First-principles data

Within r2SCAN, Mg4CN4 in No. 62 is found to have an electron density of states mass of 0.45 m_e, an effective density of conduction states at 300 K of 7.5e+18 per cm³, a distance to the next conduction band of 0.65 eV, a hole mass of 1.1 m_e, a hole density of states mass of 3.2 m_e and an effective density of valence states at 300 K of 1.4e+20 per cm³.

Within r²SCAN+rVV10, alpha-cesium tin iodide is found to have an electron density of states mass of 0.67 m_e, an effective density of conduction states at 300 K of 1.4e+19 per cm³, a distance to the next conduction band of 0.00 eV, a hole mass of 0.037 m_e, a hole density of states mass of 0.031 m_e and an effective density of valence states at 300 K of 1.3e+17 per cm³.

Within r²SCAN+U, UIn2NaI6 in No. 146 is found to have an electron density of states mass of 2.9 m_e, an effective density of conduction states at 300 K of 1.2e+20 per cm³, a distance to the next conduction band of its spin of 0.06 eV, a distance to the conduction bottom of the other spin of 0.37 eV, a hole mass of 16 m_e and a hole density of states mass of 4.6 m_e.

ScAgS2 in No. 166 was studied in r2SCAN, where its electron density of states mass equals 4.1 m_e, its effective density of conduction states at 300 K equals 2.1e+20 per cm³, its distance to the next conduction band equals 1.24 eV, its hole mass equals 0.56 m_e, its hole density of states mass equals 1.6 m_e and its effective density of valence states at 300 K equals 5.1e+19 per cm³.

Within r²SCAN+rVV10, AlK3Cs6Sb4 in No. 194 is found to have an electron density of states mass of 0.48 m_e, an effective density of conduction states at 300 K of 8.2e+18 per cm³, a distance to the next conduction band of 0.01 eV, a hole mass of 1.6 m_e, a hole density of states mass of 1.3 m_e and an effective density of valence states at 300 K of 3.9e+19 per cm³.

Within r2SCAN, K2NaH2Cl in P4/mmm is found to have an electron density of states mass of 0.48 m_e, an effective density of conduction states at 300 K of 8.4e+18 per cm³, a distance to the next conduction band of 2.06 eV, a hole mass of 2.0 m_e, a hole density of states mass of 3.1 m_e and an effective density of valence states at 300 K of 1.4e+20 per cm³.

Within r2SCAN, Rb2Zn2OS2 in C2/m is found to have an electron density of states mass of 0.29 m_e, an effective density of conduction states at 300 K of 3.9e+18 per cm³, a distance to the next conduction band of 1.09 eV, a hole mass of 1.3 m_e, a hole density of states mass of 2.2 m_e and an effective density of valence states at 300 K of 8.1e+19 per cm³.

P4S6 (tetraphosphorus hexasulfide) in No. 11 was studied in r²SCAN+rVV10, where its electron density of states mass equals 1.7 m_e, its effective density of conduction states at 300 K equals 5.4e+19 per cm³, its distance to the next conduction band equals 0.23 eV, its hole mass equals 1.7 m_e, its hole density of states mass equals 2.9 m_e and its effective density of valence states at 300 K equals 1.2e+20 per cm³.

Within r²SCAN+rVV10, UK2GeS4 in No. 10 is found to have an electron density of states mass of 5.2 m_e, an effective density of conduction states at 300 K of 3e+20 per cm³, a distance to the next conduction band of its spin of 0.04 eV, a hole mass of 1.9 m_e, a hole density of states mass of 5.0 m_e and an effective density of valence states at 300 K of 2.8e+20 per cm³.

Within r2SCAN, HfAg2CaF8 in No. 47 is found to have an electron density of states mass of 0.60 m_e, an effective density of conduction states at 300 K of 1.2e+19 per cm³, a distance to the next conduction band of 1.49 eV, a hole mass of 14 m_e, a hole density of states mass of 14 m_e and an effective density of valence states at 300 K of 1.3e+21 per cm³.

Within r²SCAN+U, UHg2CsI6 in No. 148 is found to have an electron density of states mass of 23 m_e, an effective density of conduction states at 300 K of 2.9e+21 per cm³, a distance to the next conduction band of its spin of 0.00 eV, a hole mass of 3.5 m_e, a hole density of states mass of 3.2 m_e and an effective density of valence states at 300 K of 1.5e+20 per cm³.

Bi4Th3 in No. 220 was studied in r²SCAN+rVV10, where its electron density of states mass equals 0.54 m_e, its effective density of conduction states at 300 K equals 9.8e+18 per cm³, its distance to the next conduction band equals 0.00 eV, its hole mass equals 0.60 m_e, its hole density of states mass equals 4.2 m_e and its effective density of valence states at 300 K equals 2.2e+20 per cm³.

KFeRhSe3 in P-1 was studied in r2SCAN, where its electron density of states mass equals 2.2 m_e, its effective density of conduction states at 300 K equals 8.3e+19 per cm³, its distance to the next conduction band of its spin equals 0.18 eV, its hole mass equals 2.5 m_e, its hole density of states mass equals 4.1 m_e and its effective density of valence states at 300 K equals 2.1e+20 per cm³.

HgAg2GeTe4 in No. 82 was studied in r²SCAN+rVV10, where its electron density of states mass equals 0.024 m_e, its effective density of conduction states at 300 K equals 9.3e+16 per cm³, its distance to the next conduction band equals 1.78 eV, its hole mass equals 0.51 m_e, its hole density of states mass equals 1.1 m_e and its effective density of valence states at 300 K equals 3.1e+19 per cm³.

C7H4Ag3O5P in No. 14 was studied in r²SCAN+rVV10, where its electron density of states mass equals 1.1 m_e, its effective density of conduction states at 300 K equals 3.1e+19 per cm³, its distance to the next conduction band equals 0.00 eV, its hole mass equals 4.6 m_e, its hole density of states mass equals 5.4 m_e and its effective density of valence states at 300 K equals 3.2e+20 per cm³.

CuNd3GeSe7 in No. 173 was studied in r²SCAN+rVV10, where its electron density of states mass equals 1.0 m_e, its effective density of conduction states at 300 K equals 2.6e+19 per cm³, its distance to the next conduction band equals 0.39 eV, its hole mass equals 1.0 m_e, its hole density of states mass equals 1.9 m_e and its effective density of valence states at 300 K equals 6.4e+19 per cm³.

Np2TlK3Se6 in No. 12 was studied in r²SCAN+rVV10, where its electron density of states mass equals 12 m_e, its effective density of conduction states at 300 K equals 1.1e+21 per cm³, its distance to the next conduction band of its spin equals 0.02 eV, its hole mass equals 2.3 m_e, its hole density of states mass equals 2.7 m_e and its effective density of valence states at 300 K equals 1.1e+20 per cm³.

Within r²SCAN+rVV10, C16H18N4O2 in P-1 is found to have an electron density of states mass of 4.9 m_e, an effective density of conduction states at 300 K of 2.7e+20 per cm³, a distance to the next conduction band of 0.24 eV, a hole mass of 10 m_e, a hole density of states mass of 10 m_e and an effective density of valence states at 300 K of 8.3e+20 per cm³.

Within r²SCAN+rVV10, C13H14N2O2S in No. 4 is found to have an electron density of states mass of 2.1 m_e, an effective density of conduction states at 300 K of 7.7e+19 per cm³, a distance to the next conduction band of 0.05 eV, a hole mass of 13 m_e, a hole density of states mass of 7.6 m_e and an effective density of valence states at 300 K of 5.3e+20 per cm³.

Within r²SCAN+rVV10, Ga4HCl6 in No. 31 is found to have an electron density of states mass of 2.0 m_e, an effective density of conduction states at 300 K of 7.3e+19 per cm³, a distance to the next conduction band of 0.01 eV, a hole mass of 4.0 m_e, a hole density of states mass of 5.9 m_e and an effective density of valence states at 300 K of 3.6e+20 per cm³.

RhCaKH6 in No. 216 was studied in r2SCAN, where its electron density of states mass equals 1.2 m_e, its effective density of conduction states at 300 K equals 3.4e+19 per cm³, its distance to the next conduction band equals 2.17 eV, its hole mass equals 48 m_e and its distance to the next valence band equals 0.00 eV.

Bi2Ga2Al2O9 in Pbam was studied in r2SCAN, where its electron density of states mass equals 0.69 m_e, its effective density of conduction states at 300 K equals 1.4e+19 per cm³, its distance to the next conduction band equals 0.64 eV, its hole mass equals 3.4 m_e, its hole density of states mass equals 6.8 m_e and its effective density of valence states at 300 K equals 4.5e+20 per cm³.

V4CaO6 in No. 11 was studied in r²SCAN+U, where its electron density of states mass equals 4.2 m_e, its effective density of conduction states at 300 K equals 2.2e+20 per cm³, its distance to the next conduction band of its spin equals 0.00 eV, its hole mass equals 4.7 m_e, its hole density of states mass equals 7.2 m_e and its effective density of valence states at 300 K equals 4.9e+20 per cm³.

Sm3NaGeS7 in No. 173 was studied in r2SCAN, where its electron density of states mass equals 1.5 m_e, its effective density of conduction states at 300 K equals 4.5e+19 per cm³, its distance to the next conduction band equals 0.26 eV, its hole mass equals 1.7 m_e, its hole density of states mass equals 2.3 m_e and its effective density of valence states at 300 K equals 8.9e+19 per cm³.